According to HSE06-D3(BJ)//r2SCAN+rVV10, the reaction Mo(MeCp)(CO)2(NO) → Mo(MeCp)(CO)(NO)* + CO (Mo(MeCp)(CO)2(NO) = dicarbonyl(methylcyclopentadienyl)(nitrosyl)molybdenum) at a full inhibitor layer of (dimethylamino)trimethylsilane (bound by SiMe3(NMe2) + H* → SiC3H9* + C2H7N; 2.8 per nm²) on amorphous SiO₂ surface bearing 4.1 OH groups per nm² (simulation cell cross-section 1.45 nm²) (remark: not checked against measurements; one patch of a glass that a learned potential made; the slab has a lower form) has a transition-state energy relative to the separated reactants of 1.91 eV, a reaction barrier from the adsorbed state of 2.55 eV, an increase in TS energy caused by the inhibitor, relative to the uninhibited surface, each at its best site of 1.12 eV, a reaction energy from the separated reactants to the adsorbed products of 1.49 eV and an overall reaction energy, separated reactants to separated products of 1.63 eV. At the transition-state theory on optB88-vdW//r2SCAN+rVV10 level, the reaction Ru(PhEt)(Et-chd·H)* + H2 → Ru(Et-chd·H)(H2)* + PhEt (with further changes of bonds) on a-HfO₂ (OH coverage 6.7 nm⁻²) after O-H(surf) + Ru(PhEt)(Et-chd)(g) → O-Ru(PhEt)(Et-chd·H)(surf) (in-plane cell area 1.19 nm², pressure of the gas 10 Pa) (remark: not checked against measurements; a lower path may exist; one patch of a glass that a learned potential made; the precursor's own reaction is doubtful; the saddle covers only part of the step; with estimated vibrations) shows a log10 of the first-order rate constant for reaction of the adsorbed species, in s⁻¹, at 250 °C of -0.5. According to rev-vdW-DF2//r2SCAN+rVV10, the reaction Hf(MeCp)2Me(OMe) → Hf(MeCp)2(OMe)* + Me* (Hf(MeCp)2Me(OMe) = methoxo(methyl)bis(methylcyclopentadienyl)hafnium) on H-terminated Ru(0001) with one H atom in every fcc hollow (simulation cell cross-section 1.01 nm²) (remark: not checked against measurements) has a reaction energy from the separated reactants to the adsorbed products of -0.14 eV. According to optB88-vdW//r2SCAN+rVV10, the reaction [C3H2N2]H* + HfCl4 → [C3H2N2]HfCl3* + HCl at a full inhibitor layer of imidazole (bound by imidazole → C3H3N2* + ½ H2; 6.1 per nm²), less one molecule per cell, on Cu (111), bare (simulation cell cross-section 1.48 nm²) (remark: not checked against measurements) has a transition-state energy relative to the separated reactants of 0.87 eV, a reaction barrier from the adsorbed state of 1.81 eV and an overall reaction energy, separated reactants to separated products of 1.04 eV. At the r2SCAN+rVV10 level, the reaction C5H7N2* + H2 → IMe + H* at a full inhibitor layer of 1,3-dimethylimidazol-2-ylidene (bound by IMe → C5H7N2* + ½ H2; 3.4 per nm²) on TiN (100), bare (simulation cell cross-section 1.78 nm²) shows a H–C separation at the saddle point for the bond that forms of 1.53 Å, a H-H distance at the transition state, for a bond that the reaction breaks of 0.92 Å, a C-Ti interatomic distance at the TS geometry (shorter of two bonds broken in the reaction) of 2.30 Å, a carbon–titanium distance in the transition state for the longer of the two such bonds broken in the reaction of 2.40 Å, a lower bound on the magnitude of the imaginary vibrational frequency at the transition state of 802 cm⁻¹ and a zero-point energy correction to the transition-state energy relative to the separated reactants of 0.12 eV. According to transition-state theory on optB88-vdW//r2SCAN+rVV10, the reaction [C4H9S]* + Mo(NMe2)4 → NMe2* + [C4H9S]Mo(NMe2)3 (Mo(NMe2)4 = tetrakis(dimethylamido)molybdenum) at a full inhibitor layer of butanethiol (bound by BuSH → C4H9S* + ½ H2; 6.1 per nm²) on W (110), bare (in-plane cell area 1.48 nm², pressure of the gas 10 Pa) (remark: not checked against measurements; a structure isn't fully relaxed; an inhibitor lifts off the surface, over an unknown barrier; from a constrained structure, not a true saddle; its electronic state is in doubt; the final products' energy is unknown; with estimated vibrations) has a log₁₀ of the net reaction rate per surface site (s⁻¹) at 150 °C, side reactions ignored of -94.5, a log₁₀ of the net reaction rate per surface site (s⁻¹) at 250 °C, side reactions ignored of -77.7 and a log₁₀ of the net reaction rate per surface site (s⁻¹) at 350 °C, side reactions ignored of -66.2. At the r2SCAN+rVV10 level, the reaction C4H12NOSi* + H2 → C4H13NOSi + H* at a full inhibitor layer of bis(dimethylamino)dimethylsilane (bound by SiMe2(NMe2)2 + H* → SiC4H12N* + C2H7N; 2.0 per nm²) on amorphous MoO₃ slab with a surface OH density of 4.1 per nm², modeling the native oxide on molybdenum (simulation cell cross-section 1.46 nm²) (remark: one patch of a glass that a learned potential made) shows a H–O separation at the saddle point for the bond that forms of 1.24 Å, a H–Mo separation at the saddle point for the bond that forms of 1.86 Å, a H-H distance at the transition state, for a bond that the reaction breaks of 1.00 Å and a lower bound on the magnitude of the imaginary vibrational frequency at the transition state of 1271 cm⁻¹.